{"formula": "CO2", "sg": "Cc", "xc": "HSE06", "mean C-site bond distance (CN = 4) [Å]": 1.385}
{"formula": "C3Si7", "sg": "No. 8", "xc": "r²SCAN", "mean C-site bond distance (CN = 4) [Å]": 1.957}